Simulation summary

* Al3LaTe6 in I422, (100)-oriented surface: r²SCAN specific surface energy 0.22 J/m²
* Al2BiO3F3 in P63cm: r²SCAN+D4 average volume per atom 12.4 Å³/atom
* AuCoMn2 in P4/nmm: r²SCAN net magnetic moment μ 0.00 μB per atom
* Ta2Zn4O9 in P-3c1: an optimally tuned hybrid (PBE-based, with a spin-orbit correction) offset of the lowest direct gap above the band gap, calculated with the optimally tuned hybrid 0.07 eV
* Co2NaO4 in R-3m, (10-17)-oriented surface: r²SCAN E_vac − EF 3.56 eV
* Ir4TaGe in Cm: r²SCAN modulus of rigidity (G) 126 GPa, Young modulus 330 GPa
* PbHf12Ge5C6 in P-62m: r²SCAN average volume per atom 16.2 Å³/atom
* TaRuO5 in Cc, point defect V_O (q = 0), O-rich: r²SCAN ΔEf 2.46 eV
* Zr2VMnGe2 in P-4m2: r²SCAN crystallographic density Dx 6.99 g/cm³, energy above the convex hull of competing phases 15 meV per atom, cohesive energy (E_coh) 5.22 eV/atom, density of states at the Fermi energy 0.33 per eV per atom
* Ga9Ni2Sc3 in Immm: r²SCAN formation energy from the elements -0.54 eV/atom
* Pr3CBr5 in C2/m: r²SCAN+rVV10 (remark: 4f moments left out) net magnetic moment μ 0.00 μB per atom
* CaSiO3 in I4/mcm: HSE06 calculated band gap 5.98 eV